| formula | case | method | remark | energy of the pre-reaction complex relative to the gas-phase molecule and the bare glass [eV] |
|---|---|---|---|---|
| amorphous SiOCN with 11 at.% H (Si40O40N18C10H14 model) | reaction Si-N + H2S → Si-SH + H-N of one molecule with one Si-N bond, at one 1.74 Å bond picked for a low transition state, with the attacked Si bonded to 1 O, 1 N and 2 C, and the leaving N to 1 H and 2 Si at angles of 113° and 121° to the bond | r2SCAN on r2SCAN+rVV10 geometries | not checked against measurements; the glass is a bond-switching model | -0.10 |
| GeS2 in non-crystalline form | reaction Ge-S + H2 → Ge-H + H-S of one molecule with one Ge-S bond, at one 2.26 Å bond picked as typical, with the attacked Ge bonded to 4 S, and the leaving S to 2 Ge at an angle of 83° to the bond | r2SCAN on r2SCAN+rVV10 geometries | not checked against measurements; a learned potential made the glass | 0.04 |
| Si32C16O48H32 model of organosilicate glass (SiCOH) in which one bridge in four is CH2 | reaction Si-C + CH3OH → Si-OCH3 + H-C of one molecule with one Si-C bond, at one 1.84 Å bond picked for a low product, with the attacked Si bonded to 3 O and 1 C, and the leaving C to 2 H and 2 Si at angles of 106°, 111° and 117° to the bond | r2SCAN+rVV10 | not checked against measurements; the glass is a bond-switching model | -0.69 |
| MgSiO3 in non-crystalline form | reaction Mg-O + H2 → Mg-H + H-O of one molecule with one Mg-O bond, at one 2.03 Å bond picked as typical, with the attacked Mg bonded to 5 O, and the leaving O to 1 Si and 2 Mg at angles of 121° and 124° to the bond | rev-vdW-DF2 on r2SCAN+rVV10 geometries | not checked against measurements; a learned potential made the glass; the search is unsure in glasses with a metal | 0.40 |
| MgAl2O4 in non-crystalline form | reaction Al-O + HF → Al-F + H-O of one molecule with one Al-O bond, at one 1.76 Å bond picked for a low transition state, with the attacked Al bonded to 4 O, and the leaving O to 2 Al and 1 Mg at angles of 109° and 151° to the bond | rev-vdW-DF2 on r2SCAN+rVV10 geometries | not checked against measurements; a learned potential made the glass; other bonds change too; the search is unsure in glasses with a metal | -0.48 |
| hydrogen-containing amorphous carbon (36 at.% H, cell formula C96H54) | reaction C=C + HBr → C(Br)-CH of one molecule with one C=C bond, at one 1.34 Å bond picked for a low transition state, with the attacked C bonded to 3 C, and the double bond's other C to 1 H and 2 C at angles of 119° and 126° to the bond | r2SCAN+rVV10 | not checked against measurements; the glass is a bond-switching model | -0.11 |
| borophosphosilicate glass with three B and two P to 14 Si (modelled as Si28B6P4O75) | reaction P-O + HCl → P-Cl + H-O of one molecule with one P-O bond, at one 1.56 Å bond picked as typical, with the attacked P bonded to 4 O, and the leaving O to 1 P and 1 Si at an angle of 147° to the bond | r2SCAN+rVV10 | not checked against measurements; the glass is a bond-switching model | -0.01 |
| Al3O3N in non-crystalline form | reaction Al-N + NH3 → Al-NH2 + H-N of one molecule with one Al-N bond, at one 1.91 Å bond picked as typical, with the attacked Al bonded to 1 O and 3 N, and the leaving N to 4 Al at angles of 87°, 113° and 114° to the bond | r2SCAN on r2SCAN+rVV10 geometries | not checked against measurements; a learned potential made the glass; other bonds change too; the search is unsure in glasses with a metal | 2.19 |
| Hf2Si2O5N2 in non-crystalline form | reaction Si-O + HCl → Si-Cl + H-O of one molecule with one Si-O bond, at one 1.6 Å bond picked for a low transition state and for a low product, with the attacked Si bonded to 3 O and 1 N, and the leaving O to 1 Si and 1 Hf at an angle of 137° to the bond | PBE0-D3(BJ) on r2SCAN+rVV10 geometries | not checked against measurements; a learned potential made the glass; the search is unsure in glasses with a metal | 0.14 |
| amorphous SiO2 of low density | reaction Si-O + HCl → Si-Cl + H-O of one molecule with one Si-O bond, at one 1.64 Å bond picked for a low product, with the attacked Si bonded to 4 O, and the leaving O to 2 Si at an angle of 134° to the bond | r2SCAN+rVV10 | not checked against measurements; the glass is a bond-switching model | -0.29 |
| GeSe in non-crystalline form | reaction Ge-Ge + HF → Ge-F + H-Ge of one molecule with one Ge-Ge bond, at one 2.62 Å bond picked for a low transition state, with the attacked Ge bonded to 2 Se and 2 Ge, and the leaving Ge to 1 Se and 2 Ge at angles of 81° and 101° to the bond | r2SCAN+rVV10 | not checked against measurements; a learned potential made the glass | 0.22 |
| amorphous SiOₓ with x = 1.75 (modelled as Si40O70) | reaction Si-Si + H2 → Si-H + H-Si of one molecule with one Si-Si bond, at one 2.37 Å bond picked for a low transition state and for a low product, with the attacked Si bonded to 3 O and 1 Si, and the leaving Si to 3 O and 1 Si at angles of 107°, 110° and 112° to the bond | r2SCAN+rVV10 | not checked against measurements; the glass is a bond-switching model | -0.11 |
| amorphous ZrO2 | reaction Zr-O + H2S → Zr-SH + H-O of one molecule with one Zr-O bond, at one 2.04 Å bond picked as typical, with the attacked Zr bonded to 6 O, and the leaving O to 3 Zr at angles of 106° and 142° to the bond | PBE0-D3(BJ) on r2SCAN+rVV10 geometries | not checked against measurements; a learned potential made the glass; other bonds change too; the search is unsure in glasses with a metal | 1.97 |
| amorphous Si-O-C network in which 9% of the atoms are C and none are H (model stoichiometry Si42C10O64) | reaction Si-C + H2S → Si-SH + H-C of one molecule with one Si-C bond, at one 2.05 Å bond picked for a low transition state, with the attacked Si bonded to 2 O and 2 C, and the leaving C to 4 Si at angles of 100°, 101° and 113° to the bond | r2SCAN+rVV10 | not checked against measurements; the glass is a bond-switching model | -0.46 |
| amorphous SiO2 (OH/Si = 1/6, modeled as Si36O75H6) | reaction Si-O + HBr → Si-Br + H-O of one molecule with one Si-O bond, at one 1.59 Å bond picked as typical, with the attacked Si bonded to 4 O, and the leaving O to 2 Si at an angle of 172° to the bond | r2SCAN on r2SCAN+rVV10 geometries | not checked against measurements; the glass is a bond-switching model | 0.82 |
| SnO2 in non-crystalline form | reaction Sn-O + NH3 → Sn-NH2 + H-O of one molecule with one Sn-O bond, at one 2.01 Å bond picked for a low transition state, with the attacked Sn bonded to 6 O, and the leaving O to 3 Sn at angles of 132° and 138° to the bond | r2SCAN+rVV10 | not checked against measurements; a learned potential made the glass; other bonds change too; the search is unsure in glasses with a metal | -0.44 |
| Ta2O5 in non-crystalline form | reaction Ta-O + HBr → Ta-Br + H-O of one molecule with one Ta-O bond, at one 1.9 Å bond picked for a low transition state and for a low product, with the attacked Ta bonded to 5 O, and the leaving O to 2 Ta at an angle of 147° to the bond | r2SCAN+rVV10 | not checked against measurements; a learned potential made the glass; the search is unsure in glasses with a metal | 0.37 |